RuOF4(ads) → RuF4(ads) + O(ads) on Ru(0001) at a C2H5 precoverage of 4.9 nm⁻² (supercell area of 1.02 nm²) was studied in harmonic transition-state theory on optB88-vdW//rev-vdW-DF2 (remark: the same calculation in rev-vdW-DF2 missed its lab check on clean surfaces' barriers; the layer has a lower arrangement that the search missed; the saddle has no imaginary mode on a rigid slab; the search may have missed a lower arrangement of the layer; any barrier to entering the layer is left out; may be too fast, as any rise to the separated fragments isn't counted), where its log10 of the probability of reaction per impinging gas molecule at 300 °C, provided the layer does not block it equals 0.0.
the reaction Rh(cod)(Cp)* → Rh(cyclo[CCHCHCHCH])(cod)* + H* on Rh(111) precovered with 7.6 CO per nm² (1.57 nm² cell, cod: 1,5-cyclooctadiene) was studied in harmonic transition-state theory on rev-vdW-DF2 (remark: this method missed its lab check on clean surfaces' barriers; any barrier to entering the layer is left out; may be too fast, as any rise to the separated fragments isn't counted), where its log10 of the probability of reaction per impinging gas molecule at 300 °C, provided the layer does not block it equals 0.0.